Computed values

Compound  System  Functional  Remark  Base-10 logarithm of the desorption rate constant in s⁻¹ at 200 °C  Base-10 logarithm of the desorption rate constant in s⁻¹ at 300 °C  Base-10 logarithm of the desorption rate constant in s⁻¹ at 400 °C
CH3CH(CH3)CH3 adsorbed on Hf/N-terminated HfN(100)  -  detailed balance with unit sticking on rev-vdW-DF2  this method missed its lab check on binding energies; the program warned about an electronic state  11.6  12.2  12.6
adsorbate cyclo[CH2CH2CH2CHCH] on a NiSi(111) slab with Ni and Si both in the terminating layer  -  detailed balance with unit sticking on rev-vdW-DF2  this method missed its lab check on binding energies  0.5  3.6  5.7
HN(CH3)2 adsorbed on Al-terminated γ-TiAl(110)  -  detailed balance with unit sticking on r2SCAN+rVV10//rev-vdW-DF2  the same calculation in rev-vdW-DF2 missed its lab check on binding energies; the slab's lower magnetic state isn't used  4.5  6.6  8.0
Ru(PF3)5/Ru(0001)  -  detailed balance with unit sticking on r2SCAN+rVV10//rev-vdW-DF2  the same calculation in rev-vdW-DF2 missed its lab check on binding energies  10.3  11.5  12.4
NO/RuAl(100) (Al-terminated)  -  detailed balance with unit sticking on rev-vdW-DF2  this method missed its lab check on binding energies  -17.6  -11.6  -7.3
adsorbed SiH4 on Si-terminated tetragonal MoSi2(112)  -  detailed balance with unit sticking on rev-vdW-DF2  this method missed its lab check on binding energies  11.5  11.7  11.8
HCHO/Pt(111)  -  detailed balance with unit sticking on r2SCAN+rVV10//rev-vdW-DF2  the same calculation in rev-vdW-DF2 missed its lab check on binding energies  7.2  9.0  10.1
AlH2(iPr-amd) adsorbed on Al/Co-terminated CoAl(110)  iPr-amd: N,N'-diisopropylacetamidinate  detailed balance with unit sticking on rev-vdW-DF2  this method missed its lab check on binding energies  -22.8  -15.7  -10.7